Computed values

Compound, Space group, Case, Functional, ρ_melt at T = 1100 K from ab initio MD [g/cc], "Mean atomic diffusivity D in the liquid phase (AIMD, 1100 K) [10⁻⁵ cm²/s]", Electronic DOS at the Fermi energy in the molten state at 1100 K (DFT-MD) [per eV and atom]
SnGe4Te4Se, #160, "temperature: 1100, phases: melt", r²SCAN+rVV10, 5.10, 3.2, 0.37